DFT results

Bi5In2O12 (C2/m)
functional: r2SCAN
elastic stiffness C46: -2.2 GPa

AgFeO4 (P-1)
functional: r2SCAN+U
elastic stiffness C44: 44.5 GPa
elastic stiffness C55: 53.0 GPa
elastic stiffness C66: 38.4 GPa
elastic stiffness C14: 10.5 GPa
elastic stiffness C15: -13.8 GPa
elastic stiffness C16: 6.8 GPa